Within r²SCAN with spin–orbit coupling, SrYCuTe3 (Cmcm) (remark: The undoped crystal's own electrons and holes change the coefficient by 10 μV/K or more up to 10¹⁹ per cm³ at 900 K, and the second set's often at heavier doping and lower temperature too. Those values hang on the gap, and on giving electrons and holes the same relaxation time. r2SCAN usually makes a gap too narrow. HSE06 gives these bands a gap of 0.97 eV) is found to have a S$_{undoped}$(300 K) with DOS scattering of 423 μV/K. α-PbMgNa$_2$ was studied in HSE06 with spin–orbit coupling, where its S$_{undoped}$(900 K) with DOS scattering equals 10 μV/K. Within r²SCAN with spin–orbit coupling, Sn2Sb2Te5 (P-3m1) (remark: The undoped crystal's own electrons and holes change the coefficient by 10 μV/K or more up to 10¹⁸ per cm³ at 300 K, up to 10¹⁹ at 600 K and up to 10²⁰ at 900 K, and the second set's often at heavier doping and lower temperature too. Those values hang on the gap, and on giving electrons and holes the same relaxation time. r2SCAN usually makes a gap too narrow. HSE06 gives these bands a gap of 0.15 eV) is found to have a S$_{undoped}$(900 K) with DOS scattering of 19 μV/K. GeAs2-type silicon diphosphide was studied in r²SCAN with spin–orbit coupling, where its S$_{undoped}$(600 K) with DOS scattering equals -724 μV/K.